formula & space group & case & theory & remark & result \\
\hline
single antimony atom on the (100) face of rhodium & - & - & r2SCAN+rVV10 & the program warned about an electronic state & shortest adatom–Rh bond length at the saddle point of the hop with the lowest activation energy 2.49 Å; perpendicular height at the transition state for the most favourable hop, referenced to the clean surface's highest atom 2.07 Å; Bader partial charge at the lowest-barrier hop's transition state 0.40 e; adatom spin moment magnitude (Hirshfeld) at the lowest-barrier hopping saddle point 0.00 μB \\
GaN & - & Fe–Sn complex (Fe_Ga–Sn_Ga), charge 0, spin 2, about Cs symmetry, nucleus: Ga with 4 N at 1.91 to 1.96 Å, 3.13 Å from the atom with the most spin, mean of 2 alike & DD-PBE0 on HSE06 geometries & - & ⁶⁹Ga quadrupole coupling constant -10.0 MHz; Voronoi atomic spin population ρ 0.009 electrons \\
clean Ru(0001) & - & Cl atom (in Cl4W; bonded to W, and to Ru of the surface; one of 3 alike) of reacted WCl6 (split into Cl4W (on Ru) and 2 × Cl (on Ru)), adsorbate coverage of 0.99 per nm² & r2SCAN+rVV10 & other products may be lower & Cl–W bond length 2.39 Å; length of the Cl-Ru bond to the substrate 2.42 Å; height above the topmost non-hydrogen atom of the adsorbate-free surface 2.5 Å \\
OsAl & Pm-3m & Ir migration by the vacancy mechanism, on Al's site, paired with a vacancy of Al, rich limits set by the pure elements or spontaneous vacancies, ignoring other compounds & RPBE on r2SCAN geometries & the same calculation in r2SCAN missed its lab check; an upper bound; diffusion in real samples may be far faster & Os-rich activation energy for diffusion via equilibrium vacancies 5.29 eV; Al-rich activation energy for diffusion via equilibrium vacancies 6.01 eV \\
amorphous Ga-Zn-O with Ga:Zn = 1:2 & - & O atom (of those within 4 Å) whose 1s level changes most at an O vacancy (charge 0) & r2SCAN with a full core hole & such values missed their lab check; a learned potential made the glass; some sites include a lasting rearrangement of the glass & site-averaged oxygen K-edge X-ray absorption centroid shift (28 sites, each referenced to the same atom without the defect) 0.00 eV; shift in the center of gravity of the O K-edge absorption spectrum relative to the same atom in the defect-free structure, lowest value among 28 sites -0.34 eV; maximum signed shift among 28 sites of the O K-edge NEXAFS centroid from that of the same atom in the defect-free cell 0.45 eV; O K-edge NEXAFS centroid shift scatter (1σ, N = 28 sites) 0.17 eV; defect-induced shift of the O K-edge XANES centroid for the same atom (mean of the 6 sites with 2 Ga + 1 Zn coordination) -0.03 eV; defect-induced shift of the O K-edge XANES centroid for the same atom (mean of the 5 sites with 1 Ga + 2 Zn coordination) 0.15 eV \\
the reaction BH2OC(CH3)(CHC(CH3)(O))* → acac* + BH2* on Mo(110) & - & acac: acetylacetonate & RPBE//rev-vdW-DF2 & a lower, chelated state may have been missed & energy barrier for the surface reaction from the adsorbed initial state 0.53 eV \\
bare α-quartz SiO2(0001), closed by siloxane bridges & - & reaction ZrCl4 → ZrCl3* + Cl* (dissociative adsorption), 1.44 nm² cell & rev-vdW-DF2//r2SCAN+rVV10 & not checked against measurements; another bond may react more easily; may be largely strain & E(product) − E(separated reactants) 3.33 eV \\
amorphous In-Zn-O with In:Zn = 1:2 & - & Zn atom (bonded to 3 O and 1 H; to 4 O without the defect; 2.00 Å from the defect) at an O vacancy holding one H (charge +1; as H on metal; the missing O was bonded to 4 Zn; nearest metals Zn at 1.8 Å, Zn at 1.8 Å, Zn at 2.0 Å, Zn at 2.4 Å and Zn at 3.1 Å) & r2SCAN & such values missed their lab check; a learned potential made the glass & C_Q (e²qQ/h) of ⁶⁷Zn 46.6 MHz; asymmetry parameter η of the electric field gradient tensor 0.61 \\
AlH(CH3)Cl* → AlHCl* + CH3* on Al-terminated Ni2Al3(10-11) & - & - & RPBE//rev-vdW-DF2 & this method puts whole depositions too far uphill & reaction energy relative to isolated adsorbed species, without coadsorbate interactions -0.01 eV \\
clean Al(111) & - & ordered monolayer of the phosphonic acid C11H26NO3P (R-PO(OH)2 → RPO3H* + ½ H2, R = 11-aminoundecyl), molecules packed at 3.63 per nm², 1 to a cell & rev-vdW-DF2 & this kind of calculation missed its lab check; such changes were mostly too negative; a thicker slab binds a little more weakly & WF shift vs. uncoated substrate -2.33 eV \\
an extra Ni atom in amorphous WO3 & - & charge +2, Fermi level at mid-gap, mean over cells' lowest sites & PBEsol on r2SCAN geometries & not checked against measurements; a learned potential made the glass; the glass settled further in some cells & incorporation energy with respect to bulk Ni -1.23 eV; E_sol vs. isolated Ni atom -6.69 eV \\
GaP & - & S–vacancy complex (S_P–V_Ga), charge -2, atom: Ga with 1 S at 2.35 Å and 3 P at 2.36 Å, 2.3 Å from the defect & r2SCAN & - & ground-state partial charge on gallium from Bader analysis 0.88 e; Δq_Bader(Ga) relative to the pristine bulk 0.08 e \\
SiH2CH3 adsorbate on the Si-terminated (011) surface of IrSi (axis setting b < a < c) precovered with 7.6 Si atoms per nm² & - & supercell area of 1.57 nm² & rev-vdW-DF2 & this method missed its lab check on clean surfaces & ΔEf (vs. CH4(g), SiH4(g), H2(g)) -0.54 eV; change in adsorbate binding energy from the clean surface (positive = weakened, negative = strengthened) 0.79 eV \\
N on O's site near the interface of monoclinic HfO2(001) on amorphous SiO2 & - & monoclinic HfO2, 0.5 Å from interface 2, Hf CN = 2, Si CN = 1 & HSE06 & one site in one model & net spin moment of the cell at charge -1 0.00 μB; shortest bond length of the N atom, to Si, charge state -1 1.701 Å; atomic charge of N in the intrinsic atomic orbital basis, charge state -1 -1.04 e \\
bare 2×2-reconstructed Si(111) containing adatoms and rest atoms, following fluorine adsorption to 2.6 × 10¹⁴ cm⁻² & - & removal of one surface atom as SiF2(g), 1.53 nm² supercell & RPBE//r2SCAN+rVV10 & not checked against measurements; a rebuilt layer, which a real surface needn't reach; an upper bound & removal energy of the most easily removed site found, with surface species providing any ligands 3.31 eV \\
a-In–Ga–Zn–O with cation ratio In:Ga:Zn = 3:1:1 & - & O atom (bonded to 2 In, 1 Ga and 1 Zn; 3.07 Å from the defect) at an O vacancy (charge +2; the missing O was bonded to 3 In and 1 Zn; nearest metals In at 2.5 Å, In at 2.6 Å, Zn at 2.7 Å, In at 2.9 Å and In at 3.4 Å) & r2SCAN & not checked against measurements; a learned potential made the glass; without the cell's charged background, about 0.2 eV higher per unit of positive charge; with the core hole its sign may differ & initial-state ΔBE(O 1s) vs. the O mean in the defect-free film 0.36 eV; initial-state O 1s core-level shift (CLS) from the same atom's binding energy in the pristine structure 0.03 eV \\
amorphous Ga-Zn-O with Ga:Zn = 2:1 & - & O atom (neighbours Ga at 1.91 Å (which has 4 O), Ga at 1.97 Å (4 O), Ga at 2.09 Å (5 O), Zn at 2.25 Å (4 O); 2.0 Å from the defect) at an O vacancy (charge +2; the missing O was bonded to 2 Ga and 1 Zn; nearest metals Zn at 1.9 Å, Ga at 1.9 Å, Ga at 3.0 Å, Zn at 3.3 Å and Ga at 3.5 Å), spectral broadening 1 eV, measured ZnO peak used as the energy calibration standard & r2SCAN with a full core hole & not checked against measurements; a learned potential made the glass & absolute height of the 1st of 2 peaks in the oxygen K-edge absorption spectrum 1.43 Mb; O K-edge XAS peak cross-section (peak 2 of 2) 0.65 Mb \\
SiO2/Si0.5Ge0.5(001) strained to Si & - & Si dangling bond (backed by two Si and one Ge, a centre of the Pb family) near the interface, 0.9 Å into the Si0.5Ge0.5 from interface 1, total charge 0, reaction: Si-H + H2O → Si-OH + H2 & RPBE & one path at one site in one model; the reactants have a lower arrangement; not checked against measurements & IS energy vs. isolated neutral passivated site + H2O(g) 0.66 eV \\
cleavage of the Si–N bond of SiF2-NH in cyclic SiF2NH(SiH2NH)3, a cluster model for silicon nitride, by aqueous HF2⁻ & - & microsolvated by 3 extra waters, 1 mol/L etchant, associative route, not the most favorable path found & r2SCAN-D4/SMD//B3LYP-D4 & this method missed its lab check; ωB97M-V's Si-N barriers are far below those from measured etch rates & ΔG‡ at 25 °C (maximum rise in G from the reactants or any prior minimum) 28.7 kJ mol⁻¹ \\
amorphous Ga-Zn-O with Ga:Zn = 1:5 & - & Zn atom (bonded to 3 O; to 4 O without the defect; 3.60 Å from the defect) at an O vacancy (charge +2; the missing O was bonded to 1 Ga and 3 Zn; nearest metals Zn at 2.0 Å, Zn at 2.4 Å, Zn at 2.6 Å, Ga at 2.6 Å and Zn at 3.0 Å) & r2SCAN & not checked against measurements; a learned potential made the glass; without the cell's charged background, about 0.2 eV higher per unit of positive charge; with the core hole its sign may differ & initial-state ΔBE(Zn 1s) vs. the Zn mean in the defect-free film 0.41 eV; initial-state Zn 1s core-level shift (CLS) from the same atom's binding energy in the pristine structure 0.31 eV \\
P-4m2 Si3Ge with 2.5×10²⁰ N atoms/cm³ occupying 2.08% of the Ge positions & - & chemically ordered alloy, supercell of neutral dopants, lattice constants from undoped r2SCAN, m dopant site, SOC not included & r2SCAN & not checked against measurements; another form is close in energy, and other methods may prefer it & doping-induced shift of the lowest level of the split conduction band edge (minority spin) -0.078 eV; spectral weight, lowest split CBM level (minority spin) 66 %; doping-induced shift of the second-lowest level of the split conduction band edge (minority spin) 0.127 eV; minority-spin spectral weight of the second-lowest CBM sublevel 28 % \\
cubic diamond (C) & - & Sn–vacancy pair (Sn_C–V_C), charge 0, spin 1, about D3d symmetry, nucleus: C with 4 C at 1.54 to 1.55 Å, 2.41 Å from the atom with the most spin, mean of 6 alike & HSE06 & - & smallest-magnitude principal value of the ¹³C hyperfine tensor 5.15 MHz; A(¹³C) principal value (second largest in magnitude) 5.16 MHz; ¹³C hyperfine tensor eigenvalue with the largest absolute value 8.88 MHz; core spin-polarisation contribution to the ¹³C Fermi contact term -1.17 MHz \\
amorphous In-Ga-Zn oxide (In:Ga:Zn = 1:3:2) & - & Ga atom (bonded to 4 O; 3.11 Å from the defect) at interstitial H (charge +1; as a hydroxyl; nearest metals Ga at 2.3 Å, Ga at 2.4 Å, Zn at 2.5 Å, Zn at 2.9 Å and Ga at 3.1 Å) & LAK on r2SCAN geometries & such values missed their lab check; a learned potential made the glass; includes a lasting rearrangement of the glass & C_Q(⁷¹Ga) 11.1 MHz \\
aqueous hydrolytic cleavage of the Si–Si bond of SiH3–SiH3 by water, a molecular cluster model of silicon & - & associative reaction in pure water with 4 more waters included explicitly & ωB97M-V/C-PCM//B3LYP-D4 & this method missed its lab check & ΔG‡ at 25 °C (maximum rise in G from the reactants or any prior minimum) 140.3 kJ mol⁻¹; log10 k (Eyring, per bond, k in s⁻¹, 25 °C, pure water) -11.8 \\
CH2C(CH2)N on a NiSi(010) surface terminated by both Ni and Si atoms (indexed with b < a < c) & - & - & RPBE//rev-vdW-DF2 & the same calculation in rev-vdW-DF2 missed its lab check & ΔEf (vs. CH4(g), NH3(g), H2(g)) 3.61 eV \\
bixbyite In2O3 & - & Al substitutional on In (Al_In), In site with S6 symmetry, neutral charge state & PBEsol (partly with r2SCAN force constants) + T-matrix & not checked against measurements & lowest-lying phonon scattering resonance frequency, phase-shift derived, sharp or broad 4.6 THz \\
dissociation of adsorbed SiH3CH3 into adsorbed CH3 and SiH3 on the Si-terminated (111) surface of C54 TiSi2 carrying 5.9 I atoms per nm² & - & supercell area of 1.36 nm² & harmonic transition-state theory on r2SCAN+rVV10//rev-vdW-DF2 & the same calculation in rev-vdW-DF2 missed its lab check on clean surfaces' barriers; the surface itself rearranges; the layer has a lower arrangement that the search missed; DFT didn't follow the whole path & log10 kb (s⁻¹ per site, unit coverages) at 300 °C -0.6 \\
Ta(CH3)2(NH)Cl* dissociation into Ta(CH3)(NH)Cl* + CH3* on the nitrogen-terminated (10-11) surface of ε-TaN & - & - & rev-vdW-DF2 & - & Ta-C separation at the saddle point for the dissociating bond 3.30 Å; transition-state imaginary-mode wavenumber with immobile slab atoms, sign dropped 149 cm⁻¹; total net Bader charge of the adsorbed species in the TS geometry -0.76 e; zero-point energy correction to the forward activation energy -0.05 eV \\
a Ga vacancy near the interface of pseudomorphic Al0.5Ga0.5N on GaN(0001) & - & 1.6 Å into the GaN from interface 2, the N face, (000-1), of GaN against Al0.5Ga0.5N, at a site bonded to 4 N & TASK & one site in one model; a broken-symmetry spin state; the same calculation in HSE06 missed its lab check & defect effective U parameter centered on charge state 0 0.78 eV \\
aqueous cleavage of the Si-Si bond of SiF3-SiH2PH2 (a cluster model of phosphorus-doped silicon) by HF & - & associative attack at 1 molar etchant, with 3 more water molecules included explicitly & B3LYP-D4/C-PCM & this method missed its lab check & G(top) − G(bottom) at 25 °C for the two points that set the ωB97M-V barrier 131.5 kJ mol⁻¹ \\
reaction Cu(hfac)2(g) + 4 H2O(g) → Cu(s) + Hhfac(g) + 3 CO2(g) + C2H2(g) + 6 HF(g) & - & Hhfac: hexafluoroacetylacetone (enol), hfac: hexafluoroacetylacetonate & rev-vdW-DF2 & this method missed its lab check, putting depositions too far uphill & electronic reaction energy ΔEr -0.35 eV; reaction Gibbs energy at 200 °C with all gaseous species at partial pressures of 1 bar -5.06 eV; reaction Gibbs energy at 300 °C with all gaseous species at partial pressures of 1 bar -5.95 eV; reaction Gibbs energy at 400 °C with all gaseous species at partial pressures of 1 bar -6.86 eV \\
Si2N2O & Cmc21 & vanadium (V, which isn't a vacancy) on Si's site, charge -1, spin 1, about C1 symmetry, nucleus: N with 2 Si at 1.67 Å and 1 V at 1.95 Å, 1.95 Å from the atom with the most spin & DD-PBE0 on HSE06 geometries & - & a_iso(¹⁴N) -4.32 MHz; ¹⁴N anisotropic hyperfine constant b (A∥ = a + 2b) 0.20 MHz; Voronoi atomic spin population ρ 0.028 electrons \\